silicon carbide (space group P3m1, #156) by GGA-PBE -> E_form 0.0 eV per atom [measured: SiC (β, cubic, F-43m): formation enthalpy -65.3 kJ/mol (298 K)]
Co4GeSi (space group P-6m2) by AM05 (remark: doubtful: it includes the strain energy of another functional's geometry) -> E_form -0.3 eV per atom
scandium aluminate (space group R3m, #160) by MACE-MPA-0 (machine-learned potential) -> E_form -3.1 eV per atom
NaBCl4 (space group Cmcm, #63) by GGA-PBEsol -> E_form -1.3 eV per atom
TaSi3C2Ge2 (space group P3m1) by GGA-PBE (remark: doubtful: it includes the strain energy of another functional's geometry) -> E_form 0.1 eV per atom
InGaBP3 (space group Cm, #8) by MACE-MPA-0 (machine-learned potential) -> E_form -0.1 eV per atom
Ga6PAs2Sb3 (space group P3m1, #156) by GGA-PBEsol -> E_form -0.2 eV per atom
SrPbTi2O6 (space group P4/mmm, #123) by GGA-PBE -> E_form -2.7 eV per atom
KNa2AsO4 (space group I-42m, #121) by SevenNet-l3i5 (machine-learned potential) -> E_form -1.7 eV per atom
TaW4C5 (space group P-6m2) by GGA-PBEsol -> E_form -0.2 eV per atom
CdZnGa4O8 (space group F-43m) by GGA-PBE (remark: doubtful: it includes the strain energy of another functional's geometry) -> E_form -1.7 eV per atom
Sc4Fe2InAl (space group Pmmm, #47) by PW91 -> E_form -0.3 eV per atom
Li4YTaO6 (space group C2, #5) by GGA-PBEsol -> E_form -2.7 eV per atom
TiHfSi2 (space group Pmmm, #47) by SCAN -> E_form -0.5 eV per atom
Fe5Co4Ni (space group P4/mmm) by RPBE (remark: doubtful: it includes the strain energy of another functional's geometry) -> E_form 0.0 eV per atom
Hf2Ti3TaN6 (space group Cm) by WC (remark: doubtful: it includes the strain energy of another functional's geometry) -> E_form -1.8 eV per atom
Mn3FeP4O16 (space group Pm, #6) by PBE+U -> E_form -2.4 eV per atom
ScInAlN3 (space group P3m1, #156) by MS2 (remark: doubtful: it includes the strain energy of another functional's geometry) -> E_form -1.0 eV per atom
TiNbW2Co8 (space group P3m1) by GGA-PBEsol -> E_form -0.1 eV per atom
Ba3BPO3 (space group P63/mmc, #194) by GGA-PBEsol -> E_form -2.3 eV per atom
Sc2ZnPb (space group P4/mmm, #123) by SevenNet-l3i5 (machine-learned potential) -> E_form -0.4 eV per atom
Al4P3As (space group Amm2, #38) by MACE-MPA-0+D3(BJ) (machine-learned potential) -> E_form -0.5 eV per atom
KYHf2O6 (space group Amm2, #38) by MACE-MPA-0+D3(BJ) (machine-learned potential) -> E_form -3.4 eV per atom
ZrW2N3 (space group I4/mmm) by r²SCAN -> E_form -0.5 eV per atom